First-principles data

Ti17O24N6 (C2) by r2SCAN+U => Bader volume averaged over Ti sites 7.3 Å³, Bader volume averaged over O sites 13.7 Å³, Bader volume averaged over N sites 15.4 Å³
orthorhombic Mn2TbO5 (Pbam) by r2SCAN+U => stiffness coefficient c44 101 GPa, stiffness coefficient c55 85.9 GPa, stiffness coefficient c66 81.4 GPa
rhombohedral Ca3GeN3 (R-3) by r²SCAN => magnitude of CQ(Ge) 10.1 MHz, highest nuclear quadrupole resonance frequency of germanium 1.68 MHz, Vzz(N) 3.72 ×10²¹ V/m², asymmetry parameter η of the N EFG tensor 0.73, magnitude of CQ(N) 1.84 MHz, highest nuclear quadrupole resonance frequency of nitrogen 1.71 MHz
hexagonal Cu3Mg2Ge (P6_3/mmc) by r²SCAN => stiffness coefficient c11 193 GPa, stiffness coefficient c12 61.1 GPa, stiffness coefficient c13 54.8 GPa, stiffness coefficient c33 204 GPa, stiffness coefficient c44 56.2 GPa
CuBeF5 (C2/c) by r²SCAN => hole mass 4° off [10−1] 4.2 m_e, hole mass 3° off [101] 8.9 m_e, effective mass of holes in the b direction 22 m_e
triclinic Ni5Li3OF11 (P1) by r2SCAN+U => saturation magnetic polarisation Js 0.34 T
Pd5Au5Al2 (C2/m) by r²SCAN => ρλ figure of merit along the worst transport axis 15.0 ×10⁻¹⁶ Ω m²
CsNaCeF6 (P-31c) by r2SCAN shifted to the HSE06 gap => n∞ 1.43, electronic dielectric constant 2.03, refractive index at 589 nm 1.44, birefringence in the long-wavelength limit 0.015, birefringence at 589 nm 0.016, Vd 48
tetragonal Rh4NiSr2As3 (P-4m2) by r²SCAN => 4d-projected local density of states at the Fermi level per eV per strontium atom 0.35, 3d-projected local density of states at the Fermi level per eV per nickel atom 0.76, 4d-projected local density of states at the Fermi level per eV per rhodium atom 0.56, 4s-projected local density of states at the Fermi level per eV per arsenic atom 0.028, 4p-projected local density of states at the Fermi level per eV per arsenic atom 0.45
C18H10Br2Cl4N2 (P21/c) by r2SCAN+rVV10 => average Bader charge of C 0.11 e, average Bader charge of H 0.15 e, average Bader charge of N -1.25 e, average Bader charge of Br -0.11 e, average Bader charge of Cl -0.20 e
orthorhombic In6LaBa5 (Immm) by r²SCAN => bulk elastic modulus 29 GPa
cubic Cr2CaO4 (Fd-3m) by r2SCAN+U => asymmetry parameter η of the O EFG tensor 0.00, magnitude of CQ(O) 2.73 MHz, highest nuclear quadrupole resonance frequency of oxygen 0.820 MHz
tetragonal Sn4IrNi3La2 (P-4m2) by r²SCAN (remark: metallic, and in good metals electrons carry most of the heat) => bulk-to-shear modulus ratio 2.81, longitudinal speed of sound 4.19 km s⁻¹, transverse sound velocity 2.06 km s⁻¹, average acoustic velocity 2.31 km s⁻¹, Debye temperature 251 K, κ_min 0.61 W m-1 K-1
Y3Pt4Si2 (C2/m) by r²SCAN => Fermi-level density of states 0.43 per eV per atom
monoclinic Zn2La3Ge4 (C2/m) by r²SCAN => stiffness coefficient c44 39.6 GPa, stiffness coefficient c55 34.9 GPa, stiffness coefficient c66 61.2 GPa, stiffness coefficient c15 2.4 GPa, stiffness coefficient c25 -3.3 GPa, stiffness coefficient c35 -6.0 GPa
monoclinic PtP2Br8 (C2/m) by r2SCAN+rVV10 => NN P–Br separation 2.19 angstrom, NN Pt–P separation 2.28 angstrom, NN Pt–Br separation 2.44 angstrom